Computed values

According to DFT-PBEsol, BaLa2MgO5 (space group No. 71) has a volume of 15.2 Å³ per atom.